Calculated properties

## elementary step OH* + * → H* + O* on Ru(0001) with 11.8 O/nm² pre-adsorbed, 1.02 nm² surface supercell
rev-vdW-DF2 results
remark: the layer rearranges into a higher form than its reference, and a lower one may exist
breaking O-H bond distance at the TS: 1.43 Å
ν‡ (magnitude of the imaginary frequency, fixed slab): 1232 cm^-1
net Bader charge on the adsorbate in the activated complex: -0.57 e
ΔZPE‡ (forward): -0.18 eV

## surface reaction CH₂OH_ads → HCHO_ads + H_ads on TiN(100), N/Ti termination
rev-vdW-DF2 results
breaking O-H bond distance at the TS: 1.29 Å
ν‡ (magnitude of the imaginary frequency, fixed slab): 976 cm^-1
net Bader charge on the adsorbate in the activated complex: -0.55 e
ΔZPE‡ (forward): -0.12 eV